Calculated properties

BaRhCoSnSi (Imm2, No. 44), constrained to the SrRhCoSnSi lattice
functional: DFT (PBEsol)
DOS near EF (about ±0.2 eV): 0.505 states/eV per atom

W3Mo2Ru3 (Pm), at 20 GPa
functional: LDA+SOC
DOS near EF (about ±0.2 eV): 0.956 states/eV per atom